DFT results

ordered Ga0.5Al0.5As0.25P0.5Sb0.25 [Cmm2, no. 35] was studied in HISS, where its effective mass of electrons equals 0.22 m0.
Within HSE, Mg7Se2Te5 [R3m] is found to have an effective mass of electrons of 0.23 m0.
CsO [Immm] was studied in LDA, where its effective mass of electrons equals 0.53 m0.
Within GGA-PBEsol, BiScCa2O6 [R-3, no. 148] (remark: doubtful) is found to have an effective mass of electrons of 0.82 m0.
Within HSE, Cd7Se6Te [R3m, no. 160] is found to have an effective mass of electrons of 0.11 m0.
half-Heusler GaPtTa was studied in GGA-PBEsol, where its effective mass of electrons equals 0.19 m0.
Within LDA, Zn3Cd2MgS6 [P3m1, no. 156] is found to have an effective mass of electrons of 0.16 m0.
K2Na2Cd4BiAs3 [I4mm] was studied in LAK, where its effective mass of electrons equals 0.06 m0.
Within r²SCAN, ordered Zn0.75Cd0.25S0.5Se0.5 [Cm, no. 8] is found to have an effective mass of electrons of 0.15 m0.
Within GGA-PBEsol, InSc2Y3N6 [P2/m, no. 10] is found to have an effective mass of electrons of 0.23 m0.
Within GGA-PBEsol, CsYIn2Br6 [R3] is found to have an effective mass of electrons of 2.48 m0.
Within mBJ, GaSc2YN4 [Pmmm, no. 47] (remark: doubtful) is found to have an effective mass of electrons of 0.39 m0.
Within LDA (VWN), SrAg2Te2 [P-3m1] is found to have an effective mass of electrons of 0.08 m0.
NbCaNO2 [P4mm, no. 99] was studied in r²SCAN (remark: doubtful), where its effective mass of electrons equals 0.68 m0.
K2SrOsO6 [Fm-3m] was studied in r²SCAN, where its effective mass of electrons equals 0.88 m0.
Sr3GeO [Imma, no. 74] was studied in r2SCAN+D3(BJ), where its effective mass of electrons equals 0.14 m0.